Computed values

Compound	Symmetry	Method	Result
C9H16N2O3	P-1	r²SCAN + SOC	valence-band spin-splitting energy 0.00 meV; valence-band spin-splitting constant 0.00 eV Å; SOC-induced conduction-band spin splitting 0.00 meV; spin-splitting parameter α of the conduction band 0.00 eV Å
H8KMg2Rb3	P-3m1	r²SCAN + SOC	valence-band spin-splitting energy 0.00 meV; valence-band spin-splitting constant 0.00 eV Å; SOC-induced conduction-band spin splitting 0.00 meV; spin-splitting parameter α of the conduction band 0.00 eV Å
Li4S4Zr	C2/m	r²SCAN + SOC	valence-band spin-splitting energy 0.00 meV; valence-band spin-splitting constant 0.00 eV Å; SOC-induced conduction-band spin splitting 0.00 meV; spin-splitting parameter α of the conduction band 0.00 eV Å
KAgBeCl4	P21/m	r²SCAN + SOC	valence-band spin-splitting energy 0.00 meV; valence-band spin-splitting constant 0.00 eV Å; SOC-induced conduction-band spin splitting 0.00 meV; spin-splitting parameter α of the conduction band 0.00 eV Å
LiAlSi2O6·H2O	P1	r²SCAN + SOC	valence-band spin-splitting energy 0.00 meV; SOC-induced conduction-band spin splitting 0.00 meV
Cl6Na2TlY	R-3	r²SCAN + SOC	valence-band spin-splitting energy 0.00 meV; valence-band spin-splitting constant 0.00 eV Å; SOC-induced conduction-band spin splitting 0.00 meV; spin-splitting parameter α of the conduction band 0.00 eV Å
In3AlF6	Immm	r²SCAN + SOC	valence-band spin-splitting energy 0.00 meV; valence-band spin-splitting constant 0.00 eV Å; SOC-induced conduction-band spin splitting 0.00 meV; spin-splitting parameter α of the conduction band 0.00 eV Å
Ra3Bi2O6	I4/mmm	r²SCAN + SOC	valence-band spin-splitting energy 0.00 meV; valence-band spin-splitting constant 0.00 eV Å; SOC-induced conduction-band spin splitting 0.00 meV; spin-splitting parameter α of the conduction band 0.00 eV Å
O12P4Rb2Sr	I-4	r²SCAN + SOC	valence-band spin-splitting energy 13 meV; SOC-induced conduction-band spin splitting 0.00 meV
Br2CaHg	R-3m	r²SCAN + SOC	valence-band spin-splitting energy 0.00 meV; valence-band spin-splitting constant 0.00 eV Å; SOC-induced conduction-band spin splitting 0.00 meV; spin-splitting parameter α of the conduction band 0.00 eV Å
CdSe5Zn4	P3m1	r²SCAN + SOC	valence-band spin-splitting energy 0.00 meV; SOC-induced conduction-band spin splitting 0.00 meV
Bi3I2NaO4	Amm2	r²SCAN + SOC	valence-band spin-splitting energy 6 meV; SOC-induced conduction-band spin splitting 370 meV; spin-splitting parameter α of the conduction band 2.1 eV Å
C10H8O6Pb	C2/c	r²SCAN + SOC	valence-band spin-splitting energy 0.00 meV; valence-band spin-splitting constant 0.00 eV Å; SOC-induced conduction-band spin splitting 0.00 meV; spin-splitting parameter α of the conduction band 0.00 eV Å
CaO3Re	Imm2	r²SCAN + SOC	valence-band spin-splitting energy 4 meV; SOC-induced conduction-band spin splitting 14 meV
HfO4Sn	I4_1md	r²SCAN + SOC	valence-band spin-splitting energy 0.00 meV; SOC-induced conduction-band spin splitting 0.00 meV
CsZnAcF6	Imma	r²SCAN + SOC	valence-band spin-splitting energy 0.00 meV; valence-band spin-splitting constant 0.00 eV Å; SOC-induced conduction-band spin splitting 0.00 meV; spin-splitting parameter α of the conduction band 0.00 eV Å
C8H20I4N2O2Pb	C2/c	r²SCAN + SOC	valence-band spin-splitting energy 0.00 meV; valence-band spin-splitting constant 0.00 eV Å; SOC-induced conduction-band spin splitting 0.00 meV; spin-splitting parameter α of the conduction band 0.00 eV Å
TlVO2(SO4)·3H2O	P21	r²SCAN + SOC	valence-band spin-splitting energy 0.00 meV; SOC-induced conduction-band spin splitting 0.00 meV
H2Na3O6Re	P2_1/m	r²SCAN + SOC	valence-band spin-splitting energy 0.00 meV; valence-band spin-splitting constant 0.00 eV Å; SOC-induced conduction-band spin splitting 0.00 meV; spin-splitting parameter α of the conduction band 0.00 eV Å
Bi6O12Pu	R-3	r²SCAN + SOC	valence-band spin-splitting energy 0.00 meV; valence-band spin-splitting constant 0.00 eV Å; SOC-induced conduction-band spin splitting 0.00 meV; spin-splitting parameter α of the conduction band 0.00 eV Å
Sr4Sn3O10	I4/mmm	r²SCAN + SOC	valence-band spin-splitting energy 0.00 meV; valence-band spin-splitting constant 0.00 eV Å; SOC-induced conduction-band spin splitting 0.00 meV; spin-splitting parameter α of the conduction band 0.00 eV Å
Ge2N3Rb	Cmc2_1	r²SCAN + SOC	valence-band spin-splitting energy 0.00 meV; SOC-induced conduction-band spin splitting 0.00 meV
CeNa2O4Rb2	C2/m	r²SCAN + SOC	valence-band spin-splitting energy 0.00 meV; valence-band spin-splitting constant 0.00 eV Å; SOC-induced conduction-band spin splitting 0.00 meV; spin-splitting parameter α of the conduction band 0.00 eV Å
CsF6GeK	P312	r²SCAN + SOC	valence-band spin-splitting energy 0.00 meV; SOC-induced conduction-band spin splitting 0.00 meV